DFT results

| crystal | space group | method | HSE06 birefringence at 248 nm | refractive index n at 248 nm from the HSE06 band structure |
|---|---|---|---|---|
| NaLiMnTe2 | P3m1, no. 156 | HSE06 | 0.323 | 2.77 |